Simulation summary

r2SCAN+rVV10 run on Si36N22C28H54 model of a-SiCN:H at 39 at% H, reaction Si-H + HF → Si-F + H2 of one molecule with one Si-H bond, mean of representative bonds, n = 3 (remark: barely checked against measurements; the glass is a bond-switching model; probably about 0.2 eV too low, to judge by coupled cluster on molecules) finished: transition-state energy relative to the gas-phase molecule and pristine glass = 1.10 eV, ETS − E(lowest state of the molecule beside the bond) = 1.54 eV
HSE06-D3(BJ)//r2SCAN+rVV10 with a CCSD(T) cluster correction run on (0001) face of beta-Si3N4 bearing 6.0 chlorine atoms and 6.0 NH groups per square nanometer, etch step (*N)2(*NH)SiCl + HF(g) + HF(g) → (*N)2(*NH)SiF + HCl(g) + HF(g) (HF replacing Cl, with a second HF as the proton's relay), simulation cell of 1.50 nm² (remark: not checked against measurements) finished: coadsorption energy E_coads of both reactant molecules (negative = bound) = -0.48 eV, energy of the separated products relative to the separated reactants = -0.57 eV, energy of the adsorbed products relative to the separated reactants = -0.97 eV, product desorption energy (total for both gas molecules) = 0.41 eV
ωB97M-V//ωB97X-D3(BJ) run on gas-phase dissociative ionization e⁻ + BH2(OSiMe3) → BH2⁺ + OSiMe3 + 2 e⁻ (remark: not checked against measurements) finished: Eth (thermochemical, 0 K) = 14.74 eV
LAK on r2SCAN geometries run on amorphous oxide with a metal composition of In:Ga:Zn = 2:2:1, O atom (bonded to 4 In at 2.11 to 2.39 Å), pristine structure from quench run 3 (remark: such values missed their lab check; a learned potential made the glass) finished: ¹⁷O C_Q = -2.00 MHz
r2SCAN meta-GGA run on amorphous oxide with a metal composition of In:Ga:Zn = 2:1:1, H atom (neighbours In at 1.81 Å (which has 5 O), In at 2.11 Å (4 O); nearest O at 2.63 and 2.69 Å) at an O vacancy holding one H (charge 0; as H on metal; the missing O was bonded to 3 In and 1 Ga; nearest metals In at 1.8 Å, In at 2.4 Å, Ga at 2.5 Å, In at 3.5 Å and In at 3.6 Å) (remark: a learned potential made the glass; this form is never the stable one in HSE06) finished: s-like net spin within the atom's PAW radius = 0.005 electrons
RPBE on rescaled PBEsol geometries run on platinum (space group Fm-3m, #225), free-standing wire, 0.63 nm across and running along [100],, 8 atoms/cell (remark: this method missed its lab check on elements' work functions) finished: workfunction ϕ = 5.06 eV
r2SCAN + transition-state theory with a kT/h prefactor run on Ga dangling bond with two As and one O back-bond near the Al2O3/Ga-terminated GaAs(001) interface, 0.5 Å into the GaAs from interface 2, the lower cation-terminated (001) face of GaAs against Al2O3, total charge 0, reaction: Ga-H → bare Ga + H in a nearby bond (remark: one path at one site in one model; not checked against measurements) finished: log10(kf/s⁻¹) with zero-point energy correction at 125 °C = -18.2, log10(kf/s⁻¹) with zero-point energy correction at 400 °C = -5.2, log10 of the ZPE-corrected reverse rate constant in s⁻¹ at 125 °C = 10.3, log10 of the ZPE-corrected reverse rate constant in s⁻¹ at 400 °C = 11.6
HSE06 hybrid DFT run on Dy-doped wurtzite AlN with Dy on 4.17% of cation sites, σ = 0, monodomain, single SQS configuration, Al46Dy2N48 (remark: not checked against measurements) finished: elastic stiffness C11 = 381 GPa, elastic stiffness C12 = 139 GPa, elastic stiffness C13 = 114 GPa, elastic stiffness C33 = 354 GPa, elastic stiffness C44 = 114 GPa
transition-state theory on HSE06-D3(BJ)//r2SCAN+rVV10 run on amorphous HfO2 with 6.7 OH/nm², reaction O-H* + HfCp(NMe2)3 → O-Hf(C5H5)(NMe2)2* + HNMe2 (HfCp(NMe2)3 = (cyclopentadienyl)tris(dimethylamido)hafnium) at a full inhibitor layer of 3-hexyne (bound by hexyne + H* → C6H11*; 2.5 per nm²), less one molecule per cell,, 1.19 nm² surface unit cell, gas-phase pressure of 10 Pa (remark: not checked against measurements; one patch of a glass that a learned potential made; with estimated vibrations) finished: Arrhenius activation energy referenced to the adsorbed state at 250 °C = 0.71 eV, log10 of the first-order rate constant for reaction of the adsorbed species, in s⁻¹, at 250 °C = 4.6, log10 of the reaction probability per impingement at T = 250 °C = -3.7
ωB97X-D3(BJ) run on gaseous Al(CH2tBu)Cl2⁻, doublet, anion of: dichloro(neopentyl)aluminium finished: ZPE = 4.135 eV
r2SCAN+rVV10 run on Sc-doped AlN in the planar-constrained layered hexagonal phase (25% overall cation substitution, dopants only in every other (0001) plane), Al36Sc12N48 supercell, zero stress finished: V/N_cation = 21.27 Å^3, lattice constant ratio (c/a) = 1.250
PBEsol on rescaled r2SCAN geometries run on Rh (space group Fm-3m), free-standing 0.43 nm diameter [111] nanowire, 7 atoms per repeat (remark: functionals differ widely on its moments; a lower magnetic state may have been missed) finished: DOS at EF = 1.22 states/(eV atom)